Calculated properties

[B3LYP-D4/C-PCM] first intermediate in the aqueous cleavage of the Sn-O bond of Sn(CH3)(OH)2-OSn(OH)2CH3 (a cluster model of a tin-oxo resist) by HF2⁻ with NH4⁺, 3 further explicit waters, etchant at 1 mol/L, its parts already together, a path on which the metal first binds the new group; at this point: with the bond whole and a new group other than water on the metal: Sn-O bond distance (bond to the leaving group) = 1.995 Å, Sn-F bond length (entering group) = 2.064 Å, ∠(new ligand–central atom–leaving group) = 92 degrees
[r2SCAN+rVV10] Pbcn-phase Hf₀.₅Zr₀.₅O₂ with Sb substituting 12.5% of the cations, compensated by O vacancies at 3.12% of O sites, stress-free, one quasi-random Hf14Zr14Sb4O62 cell: mean qB(Sb) = 2.03 e, mean qB(Hf) = 2.73 e, mean qB(Zr) = 2.69 e, mean qB(O) = -1.35 e
[GGA-PBEsol] bixbyite In₂O₃, interstitial Li (Liᵢ), charge +1: d(Li–O) for the 2 closest O atoms = 1.83 Å, Li–O bond-stretching stiffness for each of the 2 O atoms closest to Li = 4.3 eV/Å², distance from Li to each of its 3rd to 4th closest O neighbors = 2.07 Å, Li–O bond-stretching force constant k (3rd–4th closest O atoms) = 0.3 eV/Å², dNN(Li–In) = 2.54 Å, Li–In stretching force constant for the nearest In atom = 3.3 eV/Å²
[transition-state theory on rev-vdW-DF2//r2SCAN+rVV10] amorphous Si₃N₄, surface groups: 4.3 NH₂/nm² + 4.3 NH/nm², reaction NH2* + EtSH → SEt* + NH3 (EtSH = ethanethiol), 1.16 nm² cell, gas at 10 Pa (remark: not checked against measurements; its edge-sharing tetrahedra may be unusually reactive; one patch of a glass that a learned potential made; the slab has a lower form): Ea for desorption of the gaseous product (Arrhenius, 250 °C) = 0.38 eV, log10 k_des (k_des in s⁻¹) for the gaseous product at 250 °C = 11.2
[RPBE + dilute-defect thermodynamics] HfSi (Pnma, no. 62), Hf_Si–Si_i complex, lowest such form found (remark: not checked against measurements): apparent defect formation energy at 300 °C, stoichiometric composition = 7.37 eV, Arrhenius formation energy at 300 °C in Hf-rich material (0.2 at.% excess Hf) = 5.37 eV, Arrhenius formation energy at 300 °C in Si-rich material (0.2 at.% excess Si) = 8.82 eV
[r²SCAN] Hf₀.₅Zr₀.₅O₂ in the polar orthorhombic phase (space group Pca2_1, No. 29) with uncompensated V_O on 6.25% of O sites, stress-free, one quasi-random Hf16Zr16O60 cell, single domain, axis 1 the long one and 3 along the polarization as counted from fluorite (remark: not checked against measurements): elastic stiffness C44 = 90 GPa, elastic stiffness C55 = 89 GPa, elastic stiffness C66 = 129 GPa
[r²SCAN] amorphous Ga-Zn-O with Ga:Zn = 2:1, O atom (bonded to 2 Ga and 2 Zn; to 2 Ga and 1 Zn without the defect; 3.42 Å from the defect) at an O vacancy holding one H (charge +1; as H on metal; the missing O was bonded to 3 Ga; nearest metals Ga at 1.9 Å, Ga at 2.4 Å, Ga at 2.6 Å, Ga at 3.0 Å and Zn at 3.3 Å) (remark: not checked against measurements; a learned potential made the glass; includes a lasting rearrangement of the glass; without the cell's charged background, about 0.2 eV higher per unit of positive charge; with the core hole its sign may differ): O 1s binding energy shift in the initial-state approximation, relative to the O mean in the pristine film = 0.54 eV, ΔEB(O 1s, initial state) with respect to the same site in the defect-free cell = 0.33 eV
[B2GP-PLYP-D3(BJ)//ωB97X-D3(BJ)] the gas-phase dissociation TiCpMe → TiMe + Cp (remark: not checked against measurements): 0 K bond dissociation energy = 4.45 eV
[r²SCAN] tetragonal HfO₂, interstitial Mo (Moᵢ) (remark: this charge state isn't settled): Q_Bader(Mo), q = +6 = 2.69 e, Q_Bader(Mo), q = +5 = 2.42 e, Q_Bader(Mo), q = +4 = 2.11 e, Q_Bader(Mo), q = +3 = 1.79 e, Q_Bader(Mo), q = +2 = 1.46 e, Q_Bader(Mo), q = +1 = 1.14 e
[TASK] interstitial H near the interface of monoclinic ZrO2(001) on amorphous SiO2, 0.9 Å into the amorphous SiO2 from interface 1, bonded to 1 O at charge +1, bonded to 1 Si at charge -1 (remark: one site in one model; includes a wider rearrangement of the stack; the H stays a proton, with its electrons on the stack's own atoms; its depth differs with its charge; the same calculation in HSE06 missed its lab check): U_eff (q = 0) = -2.85 eV
[rev-vdW-DF2] Ti(CH3CH(CH2)O)(CH3CH(CH3)O) adsorbed on Si/Ti-terminated C54-TiSi2(131) (axes a < b < c): closest Ti(ads)–Si(surf) contact = 2.54 Å, shortest Ti-Ti bond length at the adsorbate/surface interface = 2.89 Å, closest C(ads)–Si(surf) contact = 1.96 Å, closest O(ads)–Ti(surf) contact = 2.02 Å, r_max(C–C), adsorbate-internal bonds = 1.53 Å, maximum Ti-O bond length within the adsorbate = 2.00 Å
[HSE06 on r2SCAN geometries] amorphous In-Zn-O with In:Zn = 1:1, O atom (bonded to 2 In and 2 Zn; 2.90 Å from the defect) (the higher in coupling of 2 such) at an O vacancy holding two H (charge 0; as two H on metals; the missing O was bonded to 4 In; nearest metals In at 2.1 Å, In at 2.1 Å, In at 2.3 Å, In at 2.5 Å and In at 3.5 Å) (remark: such values missed their lab check; a learned potential made the glass; includes a lasting rearrangement of the glass; the sign means little, as η is near 1): ¹⁷O quadrupolar coupling constant C_Q = 3.65 MHz
[DFT-LDA] anatase-phase TiO₂, (100) film at -2% biaxial strain, space group Imma, the ideal anatase cell's axes (remark: the same calculation in PBEsol on the r2SCAN+rVV10 structure missed its lab check): ion-clamped dielectric constant in the a direction = 6.70, high-frequency relative permittivity ε∞ in the b direction = 7.09, ε∞ (E ∥ c) = 6.21
[ωB97X-D3(BJ)] gaseous Co(EtCp), name: (ethylcyclopentadienyl)cobalt: Hirshfeld charge on Co = 0.23 e, Hirshfeld charge of the ethylcyclopentadienyl group = -0.23 e, Hirshfeld spin population on the Co atom = 1.88, Hirshfeld spin population on the ethylcyclopentadienyl ligand = 0.12
[r2SCAN+rVV10] bare W(110), reaction MoF6 → MoF6* (between the inhibitors) at a full inhibitor layer of acetylacetone (enol) (bound by Hacac → C5H7O2* + ½ H2; 2.7 per nm²), 1.48 nm² cell (remark: not checked against measurements; the adsorbed precursor is ionized, so this holds only at about one per cell; the inhibitors move aside, over an unknown barrier; the top may be a constrained point on the way into the layer): reaction barrier from the adsorbed state = 0.78 eV
[transition-state theory on r2SCAN+rVV10] single Cu adatom on a 1-ML pseudomorphic W overlayer on Mo(110) (remark: not checked against measurements; the added element's arrangement is assumed): adatom hop rate per path along the easy diffusion direction at 25 °C = 1.9e+06 s⁻¹, adatom hop rate per path along the easy diffusion direction at 100 °C = 2.7e+07 s⁻¹, adatom hop rate per path along the easy diffusion direction at 250 °C = 5.6e+08 s⁻¹, adatom hop rate per path along the easy diffusion direction at 400 °C = 3e+09 s⁻¹